First-principles data

Crystal, Space group, System, Method, Remark, Result
Ni2CeSi2, I4/mmm, -, DFT-PBEsol, -, density of states within about 0.2 eV of the Fermi level 1.154 states/eV per atom
NbHfTiC3, I4mm, "(1 1 0) slab, 6.7 Å slab", DFT-PBEsol, -, density of states within about 0.2 eV of the Fermi level 0.254 states/eV per atom
LaAuGaAl2, Imm2, -, SCAN+rVV10, -, density of states within about 0.2 eV of the Fermi level 0.244 states/eV per atom
Cd2Th, P6/mmm, -, r²SCAN+SOC, doubtful, density of states within about 0.2 eV of the Fermi level 0.854 states/eV per atom; mean Fermi velocity 4.009 10⁵ m/s
AlPd6La2, P-3m1, -, r²SCAN+SOC, -, density of states within about 0.2 eV of the Fermi level 0.280 states/eV per atom
ZrNb2Mo, P4/mmm, "(110) surface, 9.1 Å film", DFT-PBEsol, -, density of states within about 0.2 eV of the Fermi level 1.056 states/eV per atom
CuTaGe, Pnma, "(0 0 1) slab, 7.4 Å slab", DFT-HSE06, -, density of states within about 0.2 eV of the Fermi level 0.385 states/eV per atom
Ta5Rh4Pt, P4/mmm, "(110) surface, 4.0 Å film", DFT (LDA), -, density of states within about 0.2 eV of the Fermi level 0.976 states/eV per atom
Ga3RhSr, I4mm, "(1 0 0) slab, 10.8 Å slab", rev-vdW-DF2, -, density of states within about 0.2 eV of the Fermi level 0.542 states/eV per atom
AlZnIr2, Fm-3m, "(1 1 0) slab, 8.5 Å slab", HISS+SOC, -, density of states within about 0.2 eV of the Fermi level 0.267 states/eV per atom
Y3PS2, P-3m1, "(11-20) surface, 3.9 Å film", DFT-r2SCAN, -, density of states within about 0.2 eV of the Fermi level 0.723 states/eV per atom
Sc5CN4, I4/m, "(0 0 1) slab, 9.0 Å slab", rev-vdW-DF2, -, density of states within about 0.2 eV of the Fermi level 0.412 states/eV per atom